DFT results

| formula | symmetry | functional | V/N [Å3/atom] |
|---|---|---|---|
| GaZn2Ag3Mg3 | P-62m, no. 189 | r2SCAN meta-GGA | 17 |